First-principles data

compound; system; functional; remark; result
Si–O bond hydrolysis of Si(OH)F2-OH in water; associative reaction in pure water with 3 more waters included explicitly; ωB97M-V/C-PCM//B3LYP-D4; this method missed its lab check; "free energy of activation ΔG_act (25 °C, max. rise from reactants or any prior minimum) 38.6 kJ/mol; log₁₀(k_TST/s⁻¹) per bond (pure H₂O, 25 °C) 6.0"
bulk diffusion of Ti in Cu; -; r2SCAN; this method missed its lab check; "excess energy of Ti on a substitutional site over the most favorable Ti configuration there 0.00 eV; E(Ti_Cu + V_Cu pair) − E(most stable Ti state there) 1.14 eV"